r²SCAN gives tetragonal ordered Sn0.125Si0.875 (P-4m2) (+2.4% biaxial strain in the (001) plane) a strain energy per atom of 12.13 meV/atom and an average of the two in-plane principal stresses (tension taken as positive) of 3.621 GPa.
PBEsol gives Zr5CN4 (P-6m2) (on the lattice of Nb5CN4) a phonon-limited basal-plane resistivity at room temperature of 39.99 μΩ cm, a phonon-induced electrical resistivity in the c direction at room temperature of 25.88 μΩ cm, a λep of 0.622 and an electron mean free path λ (300 K) of 3.994 nm.
r²SCAN predicts that orthorhombic ordered Cd0.5Hg0.5S0.5Te0.5 (Pmm2) (-0.8% biaxial strain in the (001) plane) has a strain energy per atom of 0.497 meV/atom and an average of the two in-plane principal stresses (tension taken as positive) of -0.330 GPa.
PBEsol predicts that rhombohedral mercury hafnium oxide (HgHfO3) (R-3c) has a bulk modulus of 186 GPa.
PBEsol gives monoclinic ordered Ba0.5Sr1.5MgAs2 (Cm) (-0.75% uniaxial strain along [001]) (remark: without LO-TO splitting) a highest phonon wavenumber at q = 0 (without LO–TO splitting) of 275 cm⁻¹.
HSE06 predicts that tetragonal lutetium molybdenum silicide (LuMo2Si2) (I4/mmm) has an E_f of -0.5 eV atom⁻¹.
HSE06 predicts that NbNi4Ga (C2/m) (remark: doubtful: it relaxed to a cell whose proportions differ from the given one's by over 8%) has a density of states within about 0.2 eV of the Fermi energy of 0.451 states/eV per atom, a VRH shear modulus G of 49.96 GPa, an isotropic Young's modulus in the Voigt–Reuss–Hill (VRH) scheme of 138.0 GPa, a Poisson's ratio νH in the Hill approximation of 0.381, a polycrystalline longitudinal elastic wave velocity vl of 5.366 km s⁻¹ and a speed of sound (shear waves, polycrystal) of 2.351 km s⁻¹.
r²SCAN predicts that cristobalite-type NOP (I2_12_12_1) (+1% biaxial strain in the (010) plane) (remark: without LO-TO splitting) has a highest phonon wavenumber at q = 0 (without LO–TO splitting) of 1300 cm⁻¹.